PBEsol+DMFT predicts that WV2IrO8 (space group Imm2) has a largest lasting moment of a d shell in the paramagnet of 1.899 μB and a largest instantaneous moment of a d shell of 2.204 μB.

PBEsol+DMFT predicts that VSe₂ (space group P-6m2) has a largest lasting moment of a d shell in the paramagnet of 0.658 μB and a largest instantaneous moment of a d shell of 1.900 μB.

PBEsol+DMFT gives VPt₃SSe₇ (space group Pm) a largest lasting moment of a d shell in the paramagnet of 1.744 μB and a largest instantaneous moment of a d shell of 2.316 μB.

PBEsol+DMFT predicts that K₂HfTiS₄ (space group P2/m) has a largest lasting moment of a d shell in the paramagnet of 1.073 μB, a largest instantaneous moment of a d shell of 1.761 μB and a mass enhancement of the quasiparticles of 2.083.

PBEsol+DMFT predicts that Mg₂Ir₅CoB₂ (space group P4/mbm) has a largest lasting moment of a d shell in the paramagnet of 1.728 μB and a largest instantaneous moment of a d shell of 1.993 μB.

PBEsol+DMFT gives a (001)-oriented surface of CrPd₂Au₆ (space group C2/m) (12.1 Å thick film) (remark: not the ground state) a largest lasting moment of a d shell in the paramagnet of 4.433 μB and a largest instantaneous moment of a d shell of 4.502 μB.

PBEsol+DMFT gives Br substituting for O in O1-NiO2 (space group P-3m1) (16.7% Br) a largest lasting moment of a d shell in the paramagnet of 0.327 μB and a largest instantaneous moment of a d shell of 1.249 μB.

PBEsol+DMFT predicts that a (001)-oriented surface of LaCrS₃ (space group Pnma) (6.5 Å thick film) has a largest lasting moment of a d shell in the paramagnet of 3.139 μB and a largest instantaneous moment of a d shell of 3.348 μB.